Calculated properties

Ag₃MnCl₇ in Cm was studied in r²SCAN+U+rVV10, where its Mn–Cl nearest-neighbor distance equals 2.30 Å and its Ag–Cl nearest-neighbor distance equals 2.48 Å.
Within r²SCAN, Ba6RhPd2Ag in R3 is found to have a Pd–Ag nearest-neighbor distance of 2.90 Å, a Ba–Rh nearest-neighbor distance of 2.96 Å and a Ba–Pd nearest-neighbor distance of 3.14 Å.
C9H10 in P21/c was studied in r²SCAN+rVV10, where its C–H nearest-neighbor distance equals 1.08 Å and its C–C nearest-neighbor distance equals 1.34 Å.
Within r²SCAN+rVV10, K2AgZnBr5 in Cmc21 is found to have a Zn–Br nearest-neighbor distance of 2.40 Å, an Ag–Br nearest-neighbor distance of 2.69 Å and a K–Br nearest-neighbor distance of 3.19 Å.
Within r²SCAN, Zr₂IrPt₅ in Pbam is found to have a Zr–Ir nearest-neighbor distance of 2.80 Å, a Zr–Pt nearest-neighbor distance of 2.80 Å and a Pt–Pt nearest-neighbor distance of 2.82 Å.
MnC4H4O4·4H2O in P-1 was studied in r²SCAN+U+rVV10, where its H–O nearest-neighbor distance equals 0.98 Å, its H–C nearest-neighbor distance equals 1.09 Å, its C–O nearest-neighbor distance equals 1.25 Å and its Mn–O nearest-neighbor distance equals 2.13 Å.
Within r²SCAN, Ba₂Mg₆Ga₃ in P-62m is found to have a Mg–Ga nearest-neighbor distance of 2.74 Å and a Ba–Mg nearest-neighbor distance of 3.57 Å.
ZrRuAl in Cmcm was studied in r²SCAN, where its Ru–Al nearest-neighbor distance equals 2.59 Å and its Zr–Ru nearest-neighbor distance equals 2.75 Å.
Within r²SCAN, Na2LiGaP2 in Ibam is found to have a Ga–P nearest-neighbor distance of 2.42 Å, a Li–P nearest-neighbor distance of 2.57 Å and a Na–P nearest-neighbor distance of 2.94 Å.
Within r²SCAN, Ca5Zn2In in I4/mcm is found to have a Zn–Zn nearest-neighbor distance of 2.48 Å, a Ca–Zn nearest-neighbor distance of 3.22 Å and a Ca–In nearest-neighbor distance of 3.35 Å.
MnPdRh2S8 in P2/m was studied in r²SCAN, where its S–S nearest-neighbor distance equals 2.09 Å, its Rh–S nearest-neighbor distance equals 2.39 Å, its Pd–S nearest-neighbor distance equals 2.49 Å and its Mn–S nearest-neighbor distance equals 2.52 Å.
Ca₂Pd₃Au in R-3m was studied in r²SCAN, where its Pd–Au nearest-neighbor distance equals 2.73 Å and its Ca–Pd nearest-neighbor distance equals 3.21 Å.
Within r²SCAN, SrCo₂Ge₂ in I4/mmm is found to have a Co–Ge nearest-neighbor distance of 2.36 Å and a Sr–Ge nearest-neighbor distance of 3.26 Å.
Within r²SCAN+rVV10, SiCl2 in C2/c is found to have a Si–Cl nearest-neighbor distance of 2.04 Å.
Within r²SCAN, Ba₂PdIr₃O₁₂ in R-3m is found to have an Ir–O nearest-neighbor distance of 1.90 Å, a Pd–O nearest-neighbor distance of 2.01 Å and a Ba–O nearest-neighbor distance of 2.90 Å.
Within r²SCAN, Y₂AgBiO₆ in R3 is found to have a Bi–O nearest-neighbor distance of 2.09 Å, an Y–O nearest-neighbor distance of 2.22 Å and an Ag–O nearest-neighbor distance of 2.30 Å.